Relaxed structures from a DFT study of an adlayer of CO on Ir(100)

They can include metastable forms and reference structures, such as a clean host or a free molecule. Learned potentials proposed many of the starting structures, and made any amorphous part.

A slab (C10Ir80O10), relaxed in rev-vdW-DF2 with the first 48 atoms held:
100
Lattice="10.9144 0 0 0 10.9144 0 0 0 25" pbc="T T F"
Ir 0 0 6
Ir 2.729 0 6
Ir 5.457 0 6
Ir 8.186 0 6
Ir 0 2.729 6
Ir 2.729 2.729 6
Ir 5.457 2.729 6
Ir 8.186 2.729 6
Ir 0 5.457 6
Ir 2.729 5.457 6
Ir 5.457 5.457 6
Ir 8.186 5.457 6
Ir 0 8.186 6
Ir 2.729 8.186 6
Ir 5.457 8.186 6
Ir 8.186 8.186 6
Ir 1.364 1.364 7.929
Ir 4.093 1.364 7.929
Ir 6.822 1.364 7.929
Ir 9.55 1.364 7.929
Ir 1.364 4.093 7.929
Ir 4.093 4.093 7.929
Ir 6.822 4.093 7.929
Ir 9.55 4.093 7.929
Ir 1.364 6.822 7.929
Ir 4.093 6.822 7.929
Ir 6.822 6.822 7.929
Ir 9.55 6.822 7.929
Ir 1.364 9.55 7.929
Ir 4.093 9.55 7.929
Ir 6.822 9.55 7.929
Ir 9.55 9.55 7.929
Ir 0 0 9.859
Ir 2.729 0 9.859
Ir 5.457 0 9.859
Ir 8.186 0 9.859
Ir 0 2.729 9.859
Ir 2.729 2.729 9.859
Ir 5.457 2.729 9.859
Ir 8.186 2.729 9.859
Ir 0 5.457 9.859
Ir 2.729 5.457 9.859
Ir 5.457 5.457 9.859
Ir 8.186 5.457 9.859
Ir 0 8.186 9.859
Ir 2.729 8.186 9.859
Ir 5.457 8.186 9.859
Ir 8.186 8.186 9.859
Ir 1.362 1.369 11.805
Ir 4.092 1.365 11.807
Ir 6.824 1.372 11.822
Ir 9.55 1.371 11.823
Ir 1.367 4.093 11.806
Ir 4.089 4.099 11.806
Ir 6.82 4.088 11.805
Ir 9.556 4.081 11.804
Ir 1.373 6.815 11.818
Ir 4.093 6.819 11.825
Ir 6.815 6.815 11.819
Ir 9.551 6.812 11.806
Ir 1.372 9.55 11.816
Ir 4.091 9.54 11.823
Ir 6.813 9.564 11.831
Ir 9.556 9.563 11.816
Ir 2.725 0.003 13.61
Ir 0.003 2.728 13.615
Ir 5.453 2.731 13.611
Ir 2.729 5.454 13.618
Ir 8.188 5.463 13.611
Ir 5.462 8.183 13.739
Ir 8.228 8.163 13.693
Ir 10.89 8.175 13.67
Ir 0.024 0.016 13.771
Ir 5.428 0.026 13.77
Ir 8.183 0.006 13.758
Ir 2.728 2.73 13.773
Ir 8.185 2.754 13.774
Ir 0.005 5.435 13.773
Ir 5.457 5.431 13.775
Ir 2.726 8.186 13.769
C 9.523 8.075 15.241
C 5.966 8.165 15.542
C 0.393 0.117 15.594
C 5.002 0.305 15.564
C 2.664 2.816 15.629
C 8.236 3.111 15.601
C 5.362 5.082 15.601
C 0.107 5.249 15.621
C 2.488 8.113 15.615
C 8.135 10.88 15.619
O 9.573 8.034 16.415
O 0.583 0.164 16.733
O 4.789 0.436 16.694
O 8.264 3.294 16.742
O 5.306 4.903 16.742
O 6.178 8.159 16.679
O 2.624 2.867 16.782
O 0.17 5.152 16.77
O 2.374 8.074 16.764
O 8.108 10.868 16.773

A slab (C10Ir80O10), relaxed in rev-vdW-DF2 with the first 48 atoms held:
100
Lattice="10.9144 0 0 0 10.9144 0 0 0 25" pbc="T T F"
Ir 0 0 6
Ir 2.729 0 6
Ir 5.457 0 6
Ir 8.186 0 6
Ir 0 2.729 6
Ir 2.729 2.729 6
Ir 5.457 2.729 6
Ir 8.186 2.729 6
Ir 0 5.457 6
Ir 2.729 5.457 6
Ir 5.457 5.457 6
Ir 8.186 5.457 6
Ir 0 8.186 6
Ir 2.729 8.186 6
Ir 5.457 8.186 6
Ir 8.186 8.186 6
Ir 1.364 1.364 7.929
Ir 4.093 1.364 7.929
Ir 6.822 1.364 7.929
Ir 9.55 1.364 7.929
Ir 1.364 4.093 7.929
Ir 4.093 4.093 7.929
Ir 6.822 4.093 7.929
Ir 9.55 4.093 7.929
Ir 1.364 6.822 7.929
Ir 4.093 6.822 7.929
Ir 6.822 6.822 7.929
Ir 9.55 6.822 7.929
Ir 1.364 9.55 7.929
Ir 4.093 9.55 7.929
Ir 6.822 9.55 7.929
Ir 9.55 9.55 7.929
Ir 0 0 9.859
Ir 2.729 0 9.859
Ir 5.457 0 9.859
Ir 8.186 0 9.859
Ir 0 2.729 9.859
Ir 2.729 2.729 9.859
Ir 5.457 2.729 9.859
Ir 8.186 2.729 9.859
Ir 0 5.457 9.859
Ir 2.729 5.457 9.859
Ir 5.457 5.457 9.859
Ir 8.186 5.457 9.859
Ir 0 8.186 9.859
Ir 2.729 8.186 9.859
Ir 5.457 8.186 9.859
Ir 8.186 8.186 9.859
Ir 1.36 1.37 11.806
Ir 4.091 1.366 11.809
Ir 6.828 1.367 11.822
Ir 9.552 1.366 11.826
Ir 1.364 4.093 11.806
Ir 4.087 4.098 11.806
Ir 6.822 4.093 11.804
Ir 9.556 4.088 11.806
Ir 1.369 6.816 11.806
Ir 4.091 6.819 11.826
Ir 6.815 6.818 11.822
Ir 9.552 6.82 11.809
Ir 4.09 9.544 11.822
Ir 1.364 9.55 11.804
Ir 6.822 9.55 11.84
Ir 9.553 9.556 11.822
Ir 2.723 0.003 13.609
Ir 0.002 2.731 13.617
Ir 5.455 2.734 13.609
Ir 2.726 5.455 13.617
Ir 8.189 5.452 13.609
Ir 0.005 8.183 13.609
Ir 0.023 0.001 13.774
Ir 5.429 0.028 13.77
Ir 8.187 0.001 13.757
Ir 2.726 2.731 13.773
Ir 8.186 2.752 13.774
Ir 5.457 5.433 13.774
Ir 0.002 5.455 13.773
Ir 2.705 8.185 13.774
Ir 5.456 8.185 13.757
Ir 8.214 8.158 13.77
C 0.379 0.075 15.599
C 5.045 0.41 15.554
C 2.623 2.833 15.626
C 8.261 3.109 15.599
C 5.382 5.076 15.599
C 0.105 5.353 15.626
C 8.598 7.775 15.554
C 2.349 8.111 15.599
C 5.497 8.223 15.617
C 8.146 10.876 15.617
O 0.562 0.116 16.74
O 4.853 0.602 16.679
O 8.302 3.293 16.74
O 5.341 4.891 16.739
O 8.79 7.584 16.679
O 2.165 8.07 16.74
O 2.561 2.894 16.778
O 0.167 5.291 16.778
O 5.521 8.246 16.772
O 8.121 10.853 16.771

A slab (C10Ir80O10), relaxed in rev-vdW-DF2 with the first 48 atoms held:
100
Lattice="10.9144 0 0 0 10.9144 0 0 0 25" pbc="T T F"
Ir 0 0 6
Ir 2.729 0 6
Ir 5.457 0 6
Ir 8.186 0 6
Ir 0 2.729 6
Ir 2.729 2.729 6
Ir 5.457 2.729 6
Ir 8.186 2.729 6
Ir 0 5.457 6
Ir 2.729 5.457 6
Ir 5.457 5.457 6
Ir 8.186 5.457 6
Ir 0 8.186 6
Ir 2.729 8.186 6
Ir 5.457 8.186 6
Ir 8.186 8.186 6
Ir 1.364 1.364 7.929
Ir 4.093 1.364 7.929
Ir 6.822 1.364 7.929
Ir 9.55 1.364 7.929
Ir 1.364 4.093 7.929
Ir 4.093 4.093 7.929
Ir 6.822 4.093 7.929
Ir 9.55 4.093 7.929
Ir 1.364 6.822 7.929
Ir 4.093 6.822 7.929
Ir 6.822 6.822 7.929
Ir 9.55 6.822 7.929
Ir 1.364 9.55 7.929
Ir 4.093 9.55 7.929
Ir 6.822 9.55 7.929
Ir 9.55 9.55 7.929
Ir 0 0 9.859
Ir 2.729 0 9.859
Ir 5.457 0 9.859
Ir 8.186 0 9.859
Ir 0 2.729 9.859
Ir 2.729 2.729 9.859
Ir 5.457 2.729 9.859
Ir 8.186 2.729 9.859
Ir 0 5.457 9.859
Ir 2.729 5.457 9.859
Ir 5.457 5.457 9.859
Ir 8.186 5.457 9.859
Ir 0 8.186 9.859
Ir 2.729 8.186 9.859
Ir 5.457 8.186 9.859
Ir 8.186 8.186 9.859
Ir 1.361 1.369 11.807
Ir 4.09 1.365 11.806
Ir 6.827 1.37 11.822
Ir 9.555 1.368 11.822
Ir 1.362 4.089 11.807
Ir 4.09 4.094 11.806
Ir 6.826 4.091 11.821
Ir 9.555 4.09 11.821
Ir 1.369 6.82 11.806
Ir 4.086 6.825 11.822
Ir 6.812 6.823 11.822
Ir 9.554 6.824 11.806
Ir 9.555 9.548 11.806
Ir 1.37 9.552 11.806
Ir 4.087 9.55 11.823
Ir 6.813 9.551 11.822
Ir 2.729 0.004 13.614
Ir 0 2.729 13.617
Ir 5.457 2.732 13.609
Ir 2.727 5.454 13.613
Ir 10.912 8.186 13.613
Ir 8.194 5.494 13.663
Ir 5.429 8.187 13.748
Ir 8.197 10.88 13.663
Ir 0.021 0.002 13.768
Ir 5.445 0.025 13.763
Ir 2.728 2.729 13.775
Ir 8.189 2.729 13.77
Ir 5.444 5.437 13.765
Ir 0.019 5.455 13.769
Ir 2.701 8.186 13.776
Ir 8.224 8.186 13.882
C 8.251 6.743 15.307
C 8.272 9.63 15.306
C 0.225 0.124 15.615
C 5.384 0.488 15.57
C 2.667 2.731 15.633
C 8.254 2.767 15.631
C 5.325 5.06 15.586
C 0.206 5.33 15.617
C 2.291 8.177 15.593
C 5.431 8.238 15.612
O 8.261 6.605 16.474
O 8.296 9.769 16.473
O 5.365 0.724 16.701
O 5.268 4.868 16.724
O 2.079 8.171 16.729
O 0.337 0.2 16.761
O 2.634 2.732 16.787
O 8.29 2.792 16.784
O 0.307 5.251 16.764
O 5.418 8.263 16.766

A slab (C10Ir80O10), relaxed in rev-vdW-DF2 with the first 48 atoms held:
100
Lattice="10.9144 0 0 0 10.9144 0 0 0 25" pbc="T T F"
Ir 0 0 6
Ir 2.729 0 6
Ir 5.457 0 6
Ir 8.186 0 6
Ir 0 2.729 6
Ir 2.729 2.729 6
Ir 5.457 2.729 6
Ir 8.186 2.729 6
Ir 0 5.457 6
Ir 2.729 5.457 6
Ir 5.457 5.457 6
Ir 8.186 5.457 6
Ir 0 8.186 6
Ir 2.729 8.186 6
Ir 5.457 8.186 6
Ir 8.186 8.186 6
Ir 1.364 1.364 7.929
Ir 4.093 1.364 7.929
Ir 6.822 1.364 7.929
Ir 9.55 1.364 7.929
Ir 1.364 4.093 7.929
Ir 4.093 4.093 7.929
Ir 6.822 4.093 7.929
Ir 9.55 4.093 7.929
Ir 1.364 6.822 7.929
Ir 4.093 6.822 7.929
Ir 6.822 6.822 7.929
Ir 9.55 6.822 7.929
Ir 1.364 9.55 7.929
Ir 4.093 9.55 7.929
Ir 6.822 9.55 7.929
Ir 9.55 9.55 7.929
Ir 0 0 9.859
Ir 2.729 0 9.859
Ir 5.457 0 9.859
Ir 8.186 0 9.859
Ir 0 2.729 9.859
Ir 2.729 2.729 9.859
Ir 5.457 2.729 9.859
Ir 8.186 2.729 9.859
Ir 0 5.457 9.859
Ir 2.729 5.457 9.859
Ir 5.457 5.457 9.859
Ir 8.186 5.457 9.859
Ir 0 8.186 9.859
Ir 2.729 8.186 9.859
Ir 5.457 8.186 9.859
Ir 8.186 8.186 9.859
Ir 1.359 1.37 11.806
Ir 4.091 1.366 11.809
Ir 6.827 1.368 11.823
Ir 9.552 1.367 11.826
Ir 1.364 4.093 11.806
Ir 4.087 4.097 11.806
Ir 6.822 4.093 11.804
Ir 9.556 4.089 11.806
Ir 1.369 6.816 11.806
Ir 4.091 6.819 11.826
Ir 6.816 6.818 11.823
Ir 9.552 6.82 11.809
Ir 4.09 9.543 11.822
Ir 1.364 9.55 11.803
Ir 6.822 9.55 11.84
Ir 9.553 9.557 11.822
Ir 2.722 0.003 13.609
Ir 0.003 2.731 13.617
Ir 5.455 2.732 13.61
Ir 2.726 5.455 13.617
Ir 8.189 5.454 13.61
Ir 0.007 8.183 13.609
Ir 0.023 0.001 13.774
Ir 5.428 0.027 13.77
Ir 8.186 0.002 13.757
Ir 2.726 2.731 13.773
Ir 8.187 2.753 13.774
Ir 5.457 5.433 13.774
Ir 0.002 5.455 13.773
Ir 2.706 8.185 13.774
Ir 5.457 8.184 13.757
Ir 8.215 8.159 13.77
C 0.362 0.069 15.602
C 5.012 0.377 15.553
C 2.618 2.827 15.626
C 8.267 3.125 15.596
C 5.377 5.062 15.596
C 0.111 5.359 15.626
C 8.633 7.81 15.553
C 2.367 8.119 15.602
C 5.523 8.2 15.616
C 8.121 10.901 15.616
O 0.537 0.106 16.745
O 4.802 0.55 16.678
O 8.312 3.318 16.735
O 5.331 4.869 16.735
O 8.843 7.638 16.678
O 2.192 8.082 16.745
O 2.553 2.885 16.778
O 0.177 5.302 16.778
O 5.56 8.212 16.771
O 8.085 10.89 16.771

A slab (C12Ir80O12), relaxed in rev-vdW-DF2 with the first 48 atoms held:
104
Lattice="10.9144 0 0 0 10.9144 0 0 0 25" pbc="T T F"
Ir 0 0 6
Ir 2.729 0 6
Ir 5.457 0 6
Ir 8.186 0 6
Ir 0 2.729 6
Ir 2.729 2.729 6
Ir 5.457 2.729 6
Ir 8.186 2.729 6
Ir 0 5.457 6
Ir 2.729 5.457 6
Ir 5.457 5.457 6
Ir 8.186 5.457 6
Ir 0 8.186 6
Ir 2.729 8.186 6
Ir 5.457 8.186 6
Ir 8.186 8.186 6
Ir 1.364 1.364 7.929
Ir 4.093 1.364 7.929
Ir 6.822 1.364 7.929
Ir 9.55 1.364 7.929
Ir 1.364 4.093 7.929
Ir 4.093 4.093 7.929
Ir 6.822 4.093 7.929
Ir 9.55 4.093 7.929
Ir 1.364 6.822 7.929
Ir 4.093 6.822 7.929
Ir 6.822 6.822 7.929
Ir 9.55 6.822 7.929
Ir 1.364 9.55 7.929
Ir 4.093 9.55 7.929
Ir 6.822 9.55 7.929
Ir 9.55 9.55 7.929
Ir 0 0 9.859
Ir 2.729 0 9.859
Ir 5.457 0 9.859
Ir 8.186 0 9.859
Ir 0 2.729 9.859
Ir 2.729 2.729 9.859
Ir 5.457 2.729 9.859
Ir 8.186 2.729 9.859
Ir 0 5.457 9.859
Ir 2.729 5.457 9.859
Ir 5.457 5.457 9.859
Ir 8.186 5.457 9.859
Ir 0 8.186 9.859
Ir 2.729 8.186 9.859
Ir 5.457 8.186 9.859
Ir 8.186 8.186 9.859
Ir 1.366 1.364 11.819
Ir 4.087 1.359 11.812
Ir 6.823 1.365 11.787
Ir 9.559 1.371 11.813
Ir 1.372 4.085 11.812
Ir 4.098 4.091 11.814
Ir 6.83 4.102 11.812
Ir 9.555 4.095 11.813
Ir 1.365 6.822 11.787
Ir 4.102 6.816 11.813
Ir 6.823 6.823 11.819
Ir 9.544 6.828 11.812
Ir 4.091 9.548 11.814
Ir 6.816 9.542 11.811
Ir 1.359 9.559 11.812
Ir 9.548 9.553 11.814
Ir 8.177 0.01 13.599
Ir 5.47 2.72 13.6
Ir 0.013 5.467 13.6
Ir 2.719 8.178 13.599
Ir 5.482 0.025 13.759
Ir 10.888 0.013 13.753
Ir 2.758 2.717 13.751
Ir 8.164 2.704 13.76
Ir 0.015 2.755 13.756
Ir 5.473 5.432 13.756
Ir 2.707 5.482 13.76
Ir 8.215 5.47 13.751
Ir 0.025 8.162 13.759
Ir 5.431 8.174 13.753
Ir 8.173 8.213 13.756
Ir 2.716 10.888 13.756
C 3.271 2.635 15.543
C 8.728 5.568 15.542
C 10.433 0.113 15.558
C 5.697 0.215 15.598
C 7.997 2.529 15.605
C 0.172 3.169 15.566
C 5.631 5.034 15.57
C 2.541 5.672 15.604
C 0.241 7.987 15.6
C 4.974 8.089 15.559
C 8.069 8.629 15.569
C 2.612 10.489 15.573
O 10.218 0.172 16.693
O 5.796 0.299 16.747
O 3.513 2.587 16.673
O 0.263 3.364 16.702
O 5.723 4.848 16.707
O 8.969 5.626 16.672
O 0.341 7.912 16.748
O 4.759 8.04 16.694
O 8.008 8.825 16.707
O 2.551 10.303 16.712
O 7.928 2.453 16.756
O 2.471 5.757 16.754

A slab (C12Ir80O12), relaxed in rev-vdW-DF2 with the first 48 atoms held:
104
Lattice="10.9144 0 0 0 10.9144 0 0 0 25" pbc="T T F"
Ir 0 0 6
Ir 2.729 0 6
Ir 5.457 0 6
Ir 8.186 0 6
Ir 0 2.729 6
Ir 2.729 2.729 6
Ir 5.457 2.729 6
Ir 8.186 2.729 6
Ir 0 5.457 6
Ir 2.729 5.457 6
Ir 5.457 5.457 6
Ir 8.186 5.457 6
Ir 0 8.186 6
Ir 2.729 8.186 6
Ir 5.457 8.186 6
Ir 8.186 8.186 6
Ir 1.364 1.364 7.929
Ir 4.093 1.364 7.929
Ir 6.822 1.364 7.929
Ir 9.55 1.364 7.929
Ir 1.364 4.093 7.929
Ir 4.093 4.093 7.929
Ir 6.822 4.093 7.929
Ir 9.55 4.093 7.929
Ir 1.364 6.822 7.929
Ir 4.093 6.822 7.929
Ir 6.822 6.822 7.929
Ir 9.55 6.822 7.929
Ir 1.364 9.55 7.929
Ir 4.093 9.55 7.929
Ir 6.822 9.55 7.929
Ir 9.55 9.55 7.929
Ir 0 0 9.859
Ir 2.729 0 9.859
Ir 5.457 0 9.859
Ir 8.186 0 9.859
Ir 0 2.729 9.859
Ir 2.729 2.729 9.859
Ir 5.457 2.729 9.859
Ir 8.186 2.729 9.859
Ir 0 5.457 9.859
Ir 2.729 5.457 9.859
Ir 5.457 5.457 9.859
Ir 8.186 5.457 9.859
Ir 0 8.186 9.859
Ir 2.729 8.186 9.859
Ir 5.457 8.186 9.859
Ir 8.186 8.186 9.859
Ir 1.359 1.367 11.807
Ir 4.095 1.36 11.804
Ir 6.823 1.362 11.814
Ir 9.543 1.372 11.813
Ir 1.359 4.091 11.807
Ir 4.095 4.097 11.804
Ir 6.823 4.096 11.814
Ir 9.543 4.085 11.813
Ir 1.371 6.824 11.807
Ir 4.102 6.829 11.813
Ir 6.821 6.819 11.813
Ir 9.549 6.817 11.804
Ir 1.371 9.548 11.807
Ir 4.102 9.543 11.813
Ir 6.822 9.553 11.814
Ir 9.549 9.554 11.804
Ir 5.446 2.729 13.604
Ir 8.199 8.186 13.605
Ir 0.034 0.003 13.674
Ir 8.154 2.729 13.738
Ir 0.034 5.455 13.674
Ir 2.696 5.46 13.673
Ir 5.49 8.186 13.736
Ir 2.696 10.912 13.672
Ir 5.446 0.025 13.755
Ir 2.751 2.729 13.754
Ir 10.898 2.729 13.759
Ir 5.446 5.433 13.755
Ir 8.199 5.482 13.754
Ir 2.747 8.186 13.758
Ir 10.894 8.186 13.755
Ir 8.199 10.89 13.754
C 1.366 0.001 15.231
C 1.367 5.458 15.231
C 7.452 2.73 15.479
C 6.221 8.187 15.466
C 5.133 0.184 15.587
C 2.98 2.73 15.604
C 10.666 2.731 15.608
C 5.131 5.276 15.587
C 8.535 5.642 15.582
C 3 8.188 15.604
C 10.684 8.187 15.606
C 8.537 10.733 15.582
O 1.367 0.002 16.407
O 1.367 5.459 16.407
O 7.159 2.731 16.599
O 6.52 8.188 16.586
O 4.987 0.253 16.731
O 4.984 5.21 16.731
O 8.695 5.711 16.724
O 8.697 10.666 16.724
O 3.085 2.73 16.753
O 10.542 2.732 16.755
O 3.137 8.189 16.75
O 10.591 8.187 16.756

A slab (C12Ir80O12), relaxed in rev-vdW-DF2 with the first 48 atoms held:
104
Lattice="10.9144 0 0 0 10.9144 0 0 0 25" pbc="T T F"
Ir 0 0 6
Ir 2.729 0 6
Ir 5.457 0 6
Ir 8.186 0 6
Ir 0 2.729 6
Ir 2.729 2.729 6
Ir 5.457 2.729 6
Ir 8.186 2.729 6
Ir 0 5.457 6
Ir 2.729 5.457 6
Ir 5.457 5.457 6
Ir 8.186 5.457 6
Ir 0 8.186 6
Ir 2.729 8.186 6
Ir 5.457 8.186 6
Ir 8.186 8.186 6
Ir 1.364 1.364 7.929
Ir 4.093 1.364 7.929
Ir 6.822 1.364 7.929
Ir 9.55 1.364 7.929
Ir 1.364 4.093 7.929
Ir 4.093 4.093 7.929
Ir 6.822 4.093 7.929
Ir 9.55 4.093 7.929
Ir 1.364 6.822 7.929
Ir 4.093 6.822 7.929
Ir 6.822 6.822 7.929
Ir 9.55 6.822 7.929
Ir 1.364 9.55 7.929
Ir 4.093 9.55 7.929
Ir 6.822 9.55 7.929
Ir 9.55 9.55 7.929
Ir 0 0 9.859
Ir 2.729 0 9.859
Ir 5.457 0 9.859
Ir 8.186 0 9.859
Ir 0 2.729 9.859
Ir 2.729 2.729 9.859
Ir 5.457 2.729 9.859
Ir 8.186 2.729 9.859
Ir 0 5.457 9.859
Ir 2.729 5.457 9.859
Ir 5.457 5.457 9.859
Ir 8.186 5.457 9.859
Ir 0 8.186 9.859
Ir 2.729 8.186 9.859
Ir 5.457 8.186 9.859
Ir 8.186 8.186 9.859
Ir 1.364 1.364 11.811
Ir 4.093 1.364 11.811
Ir 6.821 1.364 11.811
Ir 9.55 1.364 11.811
Ir 1.366 4.093 11.808
Ir 4.091 4.093 11.808
Ir 6.823 4.093 11.808
Ir 9.548 4.093 11.808
Ir 1.364 6.821 11.811
Ir 4.093 6.822 11.811
Ir 6.822 6.822 11.811
Ir 9.55 6.821 11.811
Ir 1.362 9.55 11.808
Ir 9.552 9.55 11.808
Ir 4.095 9.55 11.808
Ir 6.819 9.55 11.808
Ir 0 0.012 13.75
Ir 2.728 2.716 13.749
Ir 8.185 2.716 13.749
Ir 0 2.763 13.673
Ir 5.457 2.764 13.674
Ir 0 5.422 13.673
Ir 5.457 5.423 13.672
Ir 2.728 5.47 13.75
Ir 0 8.173 13.75
Ir 2.728 8.221 13.674
Ir 5.457 8.174 13.749
Ir 8.185 8.22 13.674
Ir 2.728 10.88 13.672
Ir 8.185 10.88 13.673
Ir 5.457 0.013 13.75
Ir 8.186 5.47 13.75
C -0.001 4.091 15.236
C 5.455 4.095 15.236
C 8.185 9.55 15.237
C 2.728 9.551 15.236
C 0.001 0.337 15.588
C 5.453 0.328 15.591
C 2.728 2.38 15.586
C 8.184 2.374 15.585
C 2.728 5.788 15.59
C 8.184 5.789 15.59
C 5.456 7.833 15.585
C 10.913 7.837 15.587
O -0.001 4.091 16.412
O 5.452 4.097 16.412
O 2.728 9.554 16.412
O 8.184 9.551 16.412
O 0.003 0.488 16.732
O 5.45 0.472 16.735
O 2.728 2.224 16.729
O 8.182 2.214 16.727
O 2.729 5.934 16.734
O 8.182 5.937 16.734
O 5.455 7.673 16.728
O 10.912 7.681 16.73

A slab (C12Ir80O12), relaxed in rev-vdW-DF2 with the first 48 atoms held:
104
Lattice="10.9144 0 0 0 10.9144 0 0 0 25" pbc="T T F"
Ir 0 0 6
Ir 2.729 0 6
Ir 5.457 0 6
Ir 8.186 0 6
Ir 0 2.729 6
Ir 2.729 2.729 6
Ir 5.457 2.729 6
Ir 8.186 2.729 6
Ir 0 5.457 6
Ir 2.729 5.457 6
Ir 5.457 5.457 6
Ir 8.186 5.457 6
Ir 0 8.186 6
Ir 2.729 8.186 6
Ir 5.457 8.186 6
Ir 8.186 8.186 6
Ir 1.364 1.364 7.929
Ir 4.093 1.364 7.929
Ir 6.822 1.364 7.929
Ir 9.55 1.364 7.929
Ir 1.364 4.093 7.929
Ir 4.093 4.093 7.929
Ir 6.822 4.093 7.929
Ir 9.55 4.093 7.929
Ir 1.364 6.822 7.929
Ir 4.093 6.822 7.929
Ir 6.822 6.822 7.929
Ir 9.55 6.822 7.929
Ir 1.364 9.55 7.929
Ir 4.093 9.55 7.929
Ir 6.822 9.55 7.929
Ir 9.55 9.55 7.929
Ir 0 0 9.859
Ir 2.729 0 9.859
Ir 5.457 0 9.859
Ir 8.186 0 9.859
Ir 0 2.729 9.859
Ir 2.729 2.729 9.859
Ir 5.457 2.729 9.859
Ir 8.186 2.729 9.859
Ir 0 5.457 9.859
Ir 2.729 5.457 9.859
Ir 5.457 5.457 9.859
Ir 8.186 5.457 9.859
Ir 0 8.186 9.859
Ir 2.729 8.186 9.859
Ir 5.457 8.186 9.859
Ir 8.186 8.186 9.859
Ir 1.363 1.365 11.808
Ir 4.095 1.365 11.808
Ir 6.82 1.365 11.808
Ir 9.552 1.365 11.808
Ir 1.364 4.093 11.811
Ir 4.093 4.093 11.811
Ir 6.821 4.093 11.811
Ir 9.55 4.093 11.81
Ir 1.366 6.822 11.808
Ir 4.091 6.822 11.808
Ir 6.823 6.822 11.808
Ir 9.548 6.822 11.808
Ir 1.364 9.55 11.811
Ir 4.093 9.55 11.81
Ir 6.822 9.55 11.811
Ir 9.55 9.55 11.811
Ir 2.729 0.034 13.673
Ir 8.186 0.035 13.674
Ir 0 2.741 13.75
Ir 2.729 2.695 13.674
Ir 5.457 2.741 13.75
Ir 8.186 2.695 13.672
Ir 2.729 5.445 13.75
Ir 8.186 5.444 13.75
Ir 0 5.492 13.673
Ir 5.457 5.492 13.674
Ir 0 8.152 13.674
Ir 2.729 8.199 13.75
Ir 5.457 8.152 13.672
Ir 8.186 8.198 13.75
Ir 0 10.902 13.75
Ir 5.457 10.901 13.75
C 2.728 1.364 15.236
C 8.186 1.365 15.236
C 0 6.821 15.236
C 5.458 6.823 15.236
C 0.001 3.072 15.588
C 5.456 3.072 15.587
C 2.729 5.118 15.588
C 8.185 5.118 15.588
C 2.727 8.529 15.588
C 8.187 8.53 15.587
C -0.001 10.575 15.588
C 5.458 10.575 15.588
O 2.728 1.364 16.411
O 8.187 1.365 16.411
O 0 6.821 16.411
O 5.458 6.822 16.411
O 0.002 3.225 16.731
O 5.456 3.227 16.73
O 2.73 4.966 16.731
O 8.184 4.966 16.732
O 2.727 8.683 16.731
O 8.187 8.684 16.73
O 5.459 10.423 16.732
O 10.913 10.423 16.731

A slab (C14Ir80O14), relaxed in rev-vdW-DF2 with the first 48 atoms held:
108
Lattice="10.9144 0 0 0 10.9144 0 0 0 25" pbc="T T F"
Ir 0 0 6
Ir 2.729 0 6
Ir 5.457 0 6
Ir 8.186 0 6
Ir 0 2.729 6
Ir 2.729 2.729 6
Ir 5.457 2.729 6
Ir 8.186 2.729 6
Ir 0 5.457 6
Ir 2.729 5.457 6
Ir 5.457 5.457 6
Ir 8.186 5.457 6
Ir 0 8.186 6
Ir 2.729 8.186 6
Ir 5.457 8.186 6
Ir 8.186 8.186 6
Ir 1.364 1.364 7.929
Ir 4.093 1.364 7.929
Ir 6.822 1.364 7.929
Ir 9.55 1.364 7.929
Ir 1.364 4.093 7.929
Ir 4.093 4.093 7.929
Ir 6.822 4.093 7.929
Ir 9.55 4.093 7.929
Ir 1.364 6.822 7.929
Ir 4.093 6.822 7.929
Ir 6.822 6.822 7.929
Ir 9.55 6.822 7.929
Ir 1.364 9.55 7.929
Ir 4.093 9.55 7.929
Ir 6.822 9.55 7.929
Ir 9.55 9.55 7.929
Ir 0 0 9.859
Ir 2.729 0 9.859
Ir 5.457 0 9.859
Ir 8.186 0 9.859
Ir 0 2.729 9.859
Ir 2.729 2.729 9.859
Ir 5.457 2.729 9.859
Ir 8.186 2.729 9.859
Ir 0 5.457 9.859
Ir 2.729 5.457 9.859
Ir 5.457 5.457 9.859
Ir 8.186 5.457 9.859
Ir 0 8.186 9.859
Ir 2.729 8.186 9.859
Ir 5.457 8.186 9.859
Ir 8.186 8.186 9.859
Ir 1.36 1.36 11.812
Ir 4.087 1.363 11.797
Ir 6.825 1.364 11.797
Ir 9.551 1.363 11.811
Ir 1.363 4.087 11.797
Ir 4.094 4.094 11.811
Ir 6.819 4.095 11.81
Ir 9.55 4.089 11.797
Ir 1.364 6.825 11.797
Ir 4.095 6.819 11.81
Ir 6.82 6.82 11.811
Ir 9.551 6.827 11.797
Ir 1.363 9.551 11.811
Ir 4.089 9.55 11.797
Ir 6.827 9.551 11.797
Ir 9.553 9.554 11.812
Ir 8.201 0.001 13.732
Ir 2.736 2.736 13.746
Ir 5.454 2.697 13.654
Ir 8.174 2.74 13.744
Ir 10.913 2.713 13.732
Ir 2.697 5.455 13.654
Ir 5.457 5.457 13.741
Ir 8.217 5.459 13.654
Ir 0.001 8.201 13.732
Ir 2.739 8.175 13.744
Ir 5.459 8.217 13.654
Ir 8.178 8.178 13.745
Ir 2.713 10.913 13.732
Ir 0 0 13.773
Ir 5.457 0 13.825
Ir 0 5.457 13.825
C 5.444 1.431 15.268
C 1.431 5.445 15.268
C 9.483 5.467 15.268
C 5.467 9.483 15.268
C 8.069 0.029 15.593
C 10.879 2.843 15.593
C 2.972 2.972 15.581
C 7.881 3.03 15.565
C 5.448 5.453 15.608
C 3.027 7.884 15.565
C 7.933 7.934 15.579
C 0.027 8.068 15.593
C -0.001 10.913 15.629
C 2.843 10.881 15.593
O 5.437 1.512 16.44
O 1.512 5.438 16.44
O 9.401 5.472 16.439
O 5.472 9.401 16.44
O 8.007 0.043 16.744
O 10.863 2.903 16.744
O 3.092 3.092 16.721
O 7.732 3.178 16.698
O 3.174 7.736 16.699
O 7.808 7.809 16.718
O 0.04 8.007 16.744
O 2.904 10.865 16.744
O 5.443 5.45 16.762
O 10.913 10.912 16.783
